First-principles data

We ran LAK on r²SCAN geometries on an O atom (bonded to 3 In and 1 Ga; 3.36 Å from the defect) at an O vacancy with one H 2.1 Å away (charge -1; as H on metal; the missing O was bonded to 1 In and 2 Ga; the metals nearest to the vacant site are Ga at 1.4 Å, In at 1.7 Å, Ga at 2.5 Å, Ga at 3.4 Å and Ga at 3.4 Å) in amorphous indium-gallium oxide (1:1 In:Ga) (remark: such values missed their lab check; a learned potential made the glass; the structure isn't a minimum in HSE06; metals trap two of the electrons, and in HSE06 such forms are almost never as stable as charge +1) and found that its quadrupole coupling C_Q of ¹⁷O is 1.62 MHz.
When gaseous HfCl(NMe2) (name: chloro(dimethylamido)hafnium) is calculated with binary-encounter-Bethe (BEB) theory on G0W0 levels//ωB97X-D3(BJ) (remark: not checked against measurements; the spin-orbit correction may lower a closed shell slightly too much), the total electron-impact ionization cross section at 8 eV is 0.635 Å², the total electron-impact ionization cross section at 10 eV is 1.66 Å², the total electron-impact ionization cross section at 12 eV is 2.76 Å², the total electron-impact ionization cross section at 15 eV is 5.08 Å², the total electron-impact ionization cross section at 20 eV is 8.94 Å² and the total electron-impact ionization cross section at 30 eV is 13.9 Å².
We ran scalar-relativistic PBE0 on a single gas-phase pair of neutral Os and Tl atoms (lowest potential curve found, separated-atom asymptote set to zero) (remark: not checked against measurements; lacks spin-orbit coupling, which matters here) and found that its interaction energy (1.2 Å apart) is 145.3 eV, its interaction energy (1.3 Å apart) is 95.01 eV, its interaction energy (1.4 Å apart) is 62.31 eV, its interaction energy (1.5 Å apart) is 40.88 eV, its interaction energy (1.6 Å apart) is 26.64 eV and its interaction energy (1.8 Å apart) is 10.52 eV.
When the vacancy-lanthanum pair (VO–LaHf) in ordered Hf0.5Zr0.5O2 in Pc (polar orthorhombic phase, Hf and Zr in alternate (001) planes, charge -2, spin 1/2, on the O site with 2 Hf and 1 Zr at a mean 2.11 Å, about C1 symmetry, nucleus: Zr with 7 O at 2.04 to 2.33 Å, 6.19 Å from the atom with the most spin) is calculated with r²SCAN on HSE06 geometries (remark: not checked against measurements), the quadrupole coupling eQVzz/h of ⁹¹Zr is 36.0 MHz.
We ran HSE on the magnesium-boron pair (MgC–BC) in cubic diamond (C) (charge +1, spin 1, about C3v symmetry, nucleus: B with 3 C at 1.53 Å and 1 Mg at 1.87 Å, part of the defect, 3.26 Å from the atom with the most spin) (remark: in a test radical the isotropic part was over 25% off the all-electron value) and found that its principal ¹¹B hyperfine value (smallest in size) is -5.67 MHz, its principal ¹¹B hyperfine value (middle in size) is -6.23 MHz, its principal ¹¹B hyperfine value (largest in size) is -6.23 MHz and its core-polarization part of the isotropic ¹¹B hyperfine coupling is -0.34 MHz.
When the product complex of the gas-phase ligand exchange VCl4 + Zn(C2H5)2 → V(C2H5)Cl3 + Zn(C2H5)Cl (doublet) is calculated with PW6B95-D3(BJ)//ωB97X-D3(BJ) (remark: not checked against measurements), the enthalpy at 298 K relative to the separated reactants is -112.4 kJ/mol.
When Zr substituting for Si at the coincidence interface of Si-terminated CoSi2(111) with Ta-terminated WC-type TaN(0001) (one solute atom per 0.86 nm², matched at 7:12 surface cells, rotated by 10.9°, TaN strained by -2.2% and -2.2%) is calculated with GGA-PBEsol (remark: not checked against measurements; an idealized interface, with no sites tried inside the TaN), the segregation energy from a substitutional site in bulk CoSi2 (negative if bound) (most stable site) is -1.27 eV.
We ran ωB97X-D3(BJ) on the transition state of the gas-phase reaction Hf(MeCp)2(CH3)2 + Si(OH)(CH3)(OSiH3)2 → Hf(OSi(CH3)(OSiH3)2)(MeCp)2(CH3) + CH4 (singlet path; second reactant: a molecular model of a silanol beside a methyl; surface modeled: a low-k organosilicate) and found that its H-C distance (forming bond) is 1.57 Å and its H-C Mayer bond order (forming bond) is 0.29.
When a cluster of 4 tin atoms on a (0001)-oriented 4H-SiC substrate passivated with one H per uppermost Si atom (unreacted with the surface) is calculated with HSE06+D3(BJ)//r²SCAN+rVV10 (remark: the same calculation in r2SCAN+rVV10 missed its lab check), the energy of the heaped or upright form less the flat-lying form is 0.42 eV.
When the vacancy-silicon pair (VO–SiHf) in monoclinic HfO2 in P2_1/c (O sublattice position coordinated by 3 Hf atoms, mean separation 2.08 Å, total spin magnetization 1 μB (charge state +1), 0 μB (charge state 0), metastable state of the 0 defect) is calculated with HSE (remark: one charge is never the lowest (negative U)), the transition level above valence band (+1/0) is 4.54 eV and the transition level below conduction band (+1/0) is 1.18 eV.
When the hydrogen-chlorine pair (H_i–Cl_S) in 2H-MoS2 (2H polytype, lattice fixed to experiment, defect charge -1, point group Cs) is calculated with r²SCAN, the mean distance from H to 2 Mo neighbours (for the defect's H, 72-site cell, one k-point) is 1.807 Å and the net spin moment is 1 μB.
When an ordered monolayer of the alcohol C18H38O (R-OH → RO* + ½ H2, R = octadecyl) on (111) face of bare platinum (surface density 5 molecules per nm², 1 in each cell) is calculated with rev-vdW-DF2 (remark: this kind of calculation missed its lab check), the monolayer thickness (from the uncoated surface's top atom to the molecules', not counting H) is 21.0 Å.
When the reaction SiF3-OGa(OH)2(H2O) + OH⁻ (aqueous Si–O cleavage, Ga silicate cluster model) (explicit solvation by 3 further H2O, 1 mol dm⁻³ etchant, by an associative mechanism) is calculated with ωB97M-V/SMD//B3LYP-D4 (remark: this method missed its lab check; the vibrations don't confirm a saddle; the metal has fewer neighbors than in many solids, so may react far more easily than its film; the metal may hold too few waters; forms with a further bridge, which can be much lower, were left out), the gas-phase electronic part of the Gibbs energy barrier at 25 °C is 26.1 kJ/mol, the continuum solvation part of the Gibbs energy barrier at 25 °C is 30.6 kJ/mol, the zero-point part of the Gibbs energy barrier at 25 °C is -15.9 kJ/mol, the thermal enthalpy part of the Gibbs energy barrier at 25 °C is 3.5 kJ/mol and the entropic (-TΔS) part of the Gibbs energy barrier at 25 °C is -9.4 kJ/mol.
We ran RPBE-D3//r²SCAN+rVV10 on CoCp2 adsorbed on fluorinated bixbyite In2O3(111), with 3.4 bridging F per nm² (molecular adsorption, coverage 0.56 nm⁻²) (remark: not checked against measurements; a self-trapped state could be lower; the gap nearly closes, so it's sensitive to the cell and method; a bond of the surface opens) and found that its adsorption energy (negative if bound) is -1.83 eV.
We ran r²SCAN on HSE06 geometries on the hydrogen-aluminum pair (H_i–Al_Si) in zircon (ZrSiO4) (charge +1, spin 1/2, about C1 symmetry, nucleus: O with 1 Si at 1.63 Å and 2 Zr at 2.13 to 2.34 Å, 2.68 Å from the atom with the most spin) (remark: in a test radical the isotropic part was over 25% off the all-electron value) and found that its isotropic ¹⁷O hyperfine coupling a is -12.7 MHz and its axial ¹⁷O hyperfine coupling b (A∥ = a + 2b) is -13.4 MHz.
When gaseous In(NH2)(NHtBu)2 (name: amidobis(tert-butylamido)indium) is calculated with r²SCAN-D4//ωB97X-D3(BJ) (remark: not checked against measurements), the vertical ionization energy is 7.21 eV, the adiabatic ionization energy is 7.03 eV, the adiabatic electron affinity is 0.79 eV and the anion vertical detachment energy is 1.47 eV.
We ran PBEsol on rescaled r²SCAN geometries on the F-O pair (F off-centre on a vacant Ru site and interstitial O) in RuAl in Pm-3m (CsCl type structure, 108-site supercell) (remark: not checked against measurements; may include binding to the vacancy beside F) and found that its binding energy (of the most stable configuration found, positive if they attract) is 1.178 eV.
We ran HSE on an iridium interstitial (Ir_i) in GaN (charge +2, spin 1/2, about Cs symmetry, nucleus: Ga with 4 N at 1.95 to 1.97 Å, 3.64 Å from the atom with the most spin) (remark: this charge is never the stable one) and found that its quadrupole coupling eQVzz/h of ⁶⁹Ga is -6.98 MHz, its field-gradient asymmetry η is 0.32 and its net spin on the atom (in its Voronoi cell) is 0.000 electrons.
When a free-standing 0.87 nm diameter [2-1-10] nanowire of Ti in P63/mmc (10 atoms per repeat) is calculated with RPBE on rescaled r²SCAN geometries (remark: functionals differ widely on its moments), the largest atomic magnetic moment is 0.72 μB, the lowest atomic magnetic moment (negative if opposed to the largest) is -0.72 μB and the net sum of the atomic magnetic moments (per 10-atom cell) is 0.01 μB.
When an O vacancy near the interface of amorphous SiO2 on rutile SnO2(101) (1.9 Å into the rutile SnO2 from interface 1, total charge 0, reaction: the O vacancy + H2 → 2 H on its cations) is calculated with HISS + transition-state theory with a kT/h prefactor (remark: one path at one site in one model; the H2 is bound to the site; not checked against measurements), the log10 of the zero-point-corrected reverse rate per second (at 125 °C) is -8.9 and the log10 of the zero-point-corrected reverse rate per second (at 400 °C) is 0.3.
We ran r²SCAN+rVV10//rev-vdW-DF2 on CH3CH2NH2* dissociation to CH2CH2NH2* + H* on the CoSi2(110) surface exposing both Co and Si (remark: not checked against measurements) and found that its reaction energy (each species adsorbed separately) is -0.19 eV.
We ran ωB97X-D3(BJ) on the transition state of the gas-phase protolysis MoO2F2 + CH3CH(CH3)OH → MoO2(CH3CH(CH3)O)F + HF (on the singlet potential energy surface) and found that its Mo-F distance (breaking bond) is 2.23 Å, its Mo-F Mayer bond order (breaking bond) is 0.36, its H-O distance (breaking bond) is 1.24 Å, its H-O Mayer bond order (breaking bond) is 0.39, its Mo-O distance (forming bond) is 2.00 Å and its Mo-O Mayer bond order (forming bond) is 0.62.
When a Ge dangling bond (backed by three Ge) with added F near the interface of nitrided GeO2 on Ge(001) (0.9 Å into the Ge from interface 2) is calculated with HISS (remark: one site in one model; one charge is only metastable; a lower structure may be missing; the defect moves or rebonds away from this site; the same calculation in HSE06 missed its lab check), the transition level above valence band of Ge (0/-1) is 3.46 eV.
We ran GGA-PBEsol on polar orthorhombic (Pca21) HfO2 with Ca on 6.25% of the cation sites and compensating vacancies on 3.12% of the O sites (clamped to the polar phase's (001) plane at -2% biaxial strain, in its own lowest orientation, one quasi-random Hf30Ca2O62 cell) (remark: not checked against measurements) and found that its shortest edge of the pseudocubic cell is 4.921 Å, its middle edge of the pseudocubic cell is 5.133 Å and its longest edge of the pseudocubic cell is 5.265 Å.